First-principles data

Crystal	Symmetry	Case	Method	Remark	Result	measured
C1 Rh1 Ta2	R-3m, rhombohedral	-	DFT-r2SCAN	-	lattice parameter a 3.067 Å; unit-cell parameter c 20.35 Å	-
Co1 Rh1 Sn1 Zn1(1 1 0)	F-43m, cubic	film 8.6 angstroms in thickness	DFT-PBEsol	-	workfunction 4.78 eV	-
In1 Pd3	P63/mmc, hexagonal	-	MS-PBEl	-	DOS within ~0.2 eV of E_F 0.841 states/eV per atom	-
Ru5PdGa6	C2/m	Pb substituting for Ga (next to 6 Ga, 1 Pd and 7 Ru), 1 in 12	DFT-r2SCAN	-	DOS within ~0.4 eV of E_F 0.481 states/eV per atom	-
Ge4 Ni3 Tl1 Y2	P-4m2, tetragonal	-	DFT-r2SCAN	-	density 8.104 g/cc; mean nearest-neighbour distance 2.539 Å; average distance from Tl to its 8 nearest neighbors 2.785 Å	-
Cd5 S2 Se2 Te1	Cm, monoclinic	-	HISS	-	theoretical min. direct gap 1.571 eV; direction-averaged hole mass m_h (harmonic mean) 0.371 m₀	-
Pd1 Pt14 Ru1	P4/mmm, tetragonal	neutral Ru_Pt (site 1 of 5), 32 atoms/cell	DFT-r2SCAN	-	DOS within ~0.4 eV of E_F 1.402 states/eV per atom	-
NaCl-type USb	-	-	HISS	-	DOS within ~0.2 eV of E_F 0.180 states/eV per atom; spin polarization around the Fermi energy 47.54 %; largest local magnetic moment (spin contribution) 2.693 Bohr magnetons	ordered moment 2.82 μB (rock-salt, for U, neutron scattering)
Ca2 Li1 N1 Se1	P4/mmm, tetragonal	O_N, site fraction 1/8	GAM	doubtful: it includes the strain energy of another functional's geometry	substitutional energy -3.35 eV	-
Pd7Cu2	C2/m	-	optB86b-vdW	-	theoretical energy gap 0.00 eV	-
SrMoF6	I4/m	(110) surface, 4.3 Å film	AM05	doubtful: the average over energy may be far from the value at the Fermi level itself, and can even change the other way	DOS within ~0.2 eV of E_F 0.703 states/eV per atom	-
Al1 Ga4 In1 S3 Te3	Cm, monoclinic	-	HSE12s	-	theoretical energy gap 1.98 eV	-